1. AlPO4 (space group I-42m): rev-vdW-DF2 computed band-gap energy 4.65 eV [experimental value: AlPO4 (phase not stated): optical gap 8.1 eV]